DFT-PBEsol gives L12 AlCu3 a density of 7.563 g/cm³, a mean distance to the nearest neighbour of 2.566 Å, a lattice constant a of 3.629 Å and a mean distance from the Cu site to its 12 nearest neighbours of 2.566 Å.
MACE-MPA-0 (machine-learned potential) predicts that BaSnO3 (barium stannate) in R-3, no. 148 has a shear modulus (Hill average) of 32.67 GPa, a Young's modulus (Hill average) of 86.74 GPa, an elastic constant C11 of 166.5 GPa, an elastic constant C12 of 86.46 GPa, an elastic constant C13 of 45.14 GPa and an elastic constant C33 of 105.2 GPa. As measured, BaSnO3 (cubic, Pm-3m) has a shear modulus of 99.9 GPa (ceramic) and a Young's modulus of 244 GPa (ceramic).